Calculated properties

Task: estimate the GGA-PBEsol result for the (010) facet of NiSi in Pmmn (9.8 Å film).
Answer: ⟨dNN⟩ 2.313 Å, distance between the top and bottom atomic planes of the slab 8.162 Å and closest atom–atom distance 2.267 Å

Q: What does GGA-PBEsol give for the (001) facet of B1 BrRb (13.6 Å film)?
A: The ⟨dNN⟩ is 3.400 Å, the distance between the top and bottom atomic planes of the slab is 10.27 Å and the closest atom–atom distance is 3.386 Å.

Task: estimate the GGA-PBEsol result for the (11-20) facet of Cd2IP in R3m (4.3 Å film).
Answer: ⟨dNN⟩ 2.539 Å, distance between the top and bottom atomic planes of the slab 3.035 Å and closest atom–atom distance 2.440 Å

Task: estimate the GGA-PBE result for the (111) facet of L12 Fe3Pt in Pm-3m (8.6 Å film).
Answer: ⟨dNN⟩ 2.622 Å, distance between the top and bottom atomic planes of the slab 6.480 Å and closest atom–atom distance 2.599 Å

Q: What does GGA-PBEsol give for a (111)-oriented slab of NiSi2 (about 12 Å thick, with V for the outermost Si)?
A: The ⟨dNN⟩ is 2.299 Å, the thickness between the outermost atoms is 10.84 Å and the distance from a substituent to the closest unsubstituted atom of the slab is 2.358 Å.

Task: estimate the GGA-PBEsol result for the (110) facet of CoGeRuZn in F-43m (8.2 Å film).
Answer: ⟨dNN⟩ 2.471 Å, distance between the top and bottom atomic planes of the slab 6.744 Å and closest atom–atom distance 2.410 Å

Q: What does r2SCAN+D3(BJ) give for a sheet of BiTeCl in P63mc (2 layers)?
A: The ⟨dNN⟩ is 2.968 Å, the thickness between the outermost atoms is 9.735 Å and the average interlayer spacing is 6.371 Å.

Task: estimate the GGA-PBEsol result for the (100) facet of MnP in Pnma (10.3 Å film).
Answer: ⟨dNN⟩ 2.254 Å, distance between the top and bottom atomic planes of the slab 9.531 Å and closest atom–atom distance 2.242 Å